DFT results

Task: estimate the r2SCAN+rVV10 result for Pm-3m HoRh(100) on Pmn21 AgCd2GaS4(100).
Answer: shortest interatomic distance across the interface 2.57 Å and interface dipole -1.02 eV